DFT results

CoSb2-type IrN2, ε_biax = -0.75% in the (100) plane; DFT-r2SCAN; directionally averaged hole effective mass (harmonic mean) 0.398 m_e; mean biaxial stress (tension positive) -7.219 GPa
ordered GeSe0.25Te0.75 [Cm]; DFT-PBEsol (remark: doubtful: the gap is so narrow that the bands may be inverted); directionally averaged hole effective mass (harmonic mean) 0.071 m_e
Be4CsAs3 [P4/mmm], -1.5% uniaxial deformation along [001]; GLLB-SC; directionally averaged hole effective mass (harmonic mean) 0.307 m_e
ZrLiNaF6 [P312]; DFT-r2SCAN (remark: doubtful); directionally averaged hole effective mass (harmonic mean) 6.703 m_e
C2H6Zn [P21/c]; mBJ (remark: doubtful); directionally averaged hole effective mass (harmonic mean) 3.123 m_e
NbK2FrO4 [I-42m], [110]–[001] shear strain: +1.5%; DFT-PBEsol; directionally averaged hole effective mass (harmonic mean) 2.661 m_e; elastic strain energy 0.169 meV/atom; shear stress component 0.179 GPa
Cs2Rb2Au2PAs [Pm], on the lattice of Cs2Rb2Ag2PAs; DFT-r2SCAN; directionally averaged hole effective mass (harmonic mean) 1.454 m_e
HfAl2BaO6 [R-3]; mBEEF (remark: doubtful); directionally averaged hole effective mass (harmonic mean) 2.074 m_e
AlPSe [P2_1/m]; M11-L; directionally averaged hole effective mass (harmonic mean) 1.073 m_e
Ta3Ba4NaO12 [Im-3m]; DFT (LDA) (remark: doubtful); directionally averaged hole effective mass (harmonic mean) 3.034 m_e
LiTaOsSn [F-43m]; optB88-vdW; directionally averaged hole effective mass (harmonic mean) 0.503 m_e; Voigt–Reuss–Hill shear modulus 77.45 GPa; Young's modulus (Voigt–Reuss–Hill average) 202.6 GPa; second-order elastic constant C11 243.3 GPa; second-order elastic constant C12 142.2 GPa
C10H10F6ClN2P [C2/m]; DFT (LDA) (remark: doubtful); directionally averaged hole effective mass (harmonic mean) 5.884 m_e
ordered AuAlSe0.5S1.5 [C2]; PBEsol+D3; directionally averaged hole effective mass (harmonic mean) 0.721 m_e
ordered Mg0.25Cd0.5Zn0.25Te [R3m], R3m ordering, 30% unlike pairs; DFT-PBEsol; directionally averaged hole effective mass (harmonic mean) 0.247 m_e; energy relative to the R3m ordering with 40% unlike pairs 0.835 meV/atom
Sr4SbNBr2 [P21/m]; AM05; directionally averaged hole effective mass (harmonic mean) 0.405 m_e
vacancy-ordered double perovskite PtCs2Cl6, +1.6% uniaxial deformation along [110]; GLLB-SC (remark: doubtful); directionally averaged hole effective mass (harmonic mean) 4.413 m_e